DFT results

PBEsol run on HfW7 (Im-3m), (211) surface finished: E_surf = 3.57 J m⁻²
r2SCAN run on chromium molybdate (Pbcn), (100) face finished: E_surf = 0.53 J m⁻²
r2SCAN run on lithium scandium hafnium nitride (Li2Sc2Hf2N5) (P-3m1) finished: enthalpy of formation = -1.77 eV atom⁻¹
r²SCAN+U run on Li2MnSc2O5 (C2/m) finished: modulus of rigidity (G) = 84 GPa, tensile modulus = 209 GPa
r2SCAN run on Pd-Au-Zn-Al compound Pd3Au3Zn2Al4 (Immm), (132) face finished: E_surf = 1.05 J m⁻²
the study of doping limits (r²SCAN+rVV10, against HSE06's band edges) run on NaAlGeSe4 (I222) finished: p-type Fermi-level pinning energy above the valence-band maximum = 0.92 eV, n-type doping limit below the conduction band minimum = 0.66 eV, minimum of the electron and hole doping limits = 0.66 eV
r2SCAN run on barium hafnium tantalum oxide (Ba2HfTaO6) (P4/mmm) finished: modulus of rigidity (G) = 100 GPa, tensile modulus = 254 GPa
the study of a defect in HSE06 (on r²SCAN's structures) run on lithium lutetium oxide (LiLuO2) (I4_1/amd), fluorine on the oxygen site (F_O) finished: acceptor transition level of the defect above the valence band maximum (HSE06) = 5.14 eV
r2SCAN run on sodium molybdenum nitride (NaMoN2) (P6_3/mmc) finished: enthalpy of formation = -0.48 eV atom⁻¹
r²SCAN+rVV10 run on sodium copper vanadium selenide (Na2CuVSe4) (C2), (100) face finished: E_surf = 0.26 J m⁻²
r2SCAN run on niobium molybdenum nickel silicide (NbMoNi3Si) (R3m) finished: average formation energy E_f for a vacancy set = 2.33 eV
DD-r²SCANH with spin-orbit coupling run on sodium bismuth selenide (NaBiSe2) (Fd-3m) finished: theoretical energy gap = 1.56 eV
r2SCAN run on scandium gold boride (Sc2Au2B3) (P-3m1), (0001) face finished: E_surf = 0.94 J m⁻²
r²SCAN+rVV10 run on K-Ir-In-Sn compound K3Ir9In3Sn8 (P-6m2) (remark: the magnetic order is undecided) finished: largest site-resolved magnetic moment = 0.09 Bohr magnetons, saturation magnetisation μ_0M_s = 0.01 T, Fermi-level spin polarization magnitude = 3 %
r2SCAN run on beryllium thorium oxide (Be4ThO6) (I-42m) finished: modulus of rigidity (G) = 119 GPa, tensile modulus = 299 GPa
r2SCAN run on mercury zinc oxide (Hg2ZnO3) (Cmc2_1) finished: volume = 15.4 A^3/atom
r²SCAN+D4 run on BiAl2O3F3 (P31m) finished: volume = 12.3 A^3/atom
r2SCAN run on Ca12IrPb4 (Im-3m), (210) surface finished: E_surf = 0.66 J m⁻²
r2SCAN run on sodium gallium selenide (NaGaSe2) (I4/mcm) finished: modulus of rigidity (G) = 14 GPa, tensile modulus = 36 GPa
r²SCAN+rVV10 run on B2As3S2 (P3) finished: volume = 19.5 A^3/atom
r²SCAN+rVV10 run on tantalum vanadium telluride (Ta2VTe2) (I4/mmm) finished: net magnetization = 0.00 μB per atom
r2SCAN run on lithium gallium niobium oxide (Li13GaNb14O28) (P-3) finished: volume = 9.8 A^3/atom
r2SCAN run on Au-Al compound Au3Al8 (Cmmm), (130) face finished: E_surf = 0.96 J m⁻²
r2SCAN run on lithium silver telluride (Li3Ag9Te2) (P-3), (0001) face finished: E_surf = 0.19 J m⁻²
r²SCAN+rVV10 run on Cu6WSiSe8 (F-43m) finished: incompressibility = 60 GPa
r2SCAN run on tantalum nitride (Ta2N3) (C2/m), spin polarisation off finished: density ρ = 11.28 g cm⁻³, cohesive energy per atom = 7.23 eV atom⁻¹, electronic density of states at the Fermi level N(E_F) = 0.135 per eV per atom
the study of adsorption in HSE06+D4 (starting from r²SCAN's structures) run on Fe2Mo3O12 (R-3), (01-12) surface, slab: large finished: E_ads of OH (HSE06+D4) = 2.24 eV
r2SCAN run on Ac3Th5O14 (R-3m) finished: density ρ = 9.14 g cm⁻³, energy above the convex hull of competing phases = 59 meV atom⁻¹, cohesive energy per atom = 7.51 eV atom⁻¹, electronic density of states at the Fermi level N(E_F) = 0.03 per eV per atom
r2SCAN run on ZrTe2O8 (P2/c) finished: theoretical energy gap = 3.21 eV
r2SCAN run on Ba-Pt-Au compound BaPt2Au3 (P6/mmm), neutral platinum-site vacancy (V_Pt) finished: vacancy-induced change in total magnetic moment = 0.00 Bohr magnetons
r2SCAN run on manganese nickel cadmium antimonide (MnNi2CdSb2) (I-42d), (103) face finished: E_surf = 1.06 J m⁻²
r2SCAN run on RbAgHfTe2S (P2_1/m) finished: volume = 29.4 A^3/atom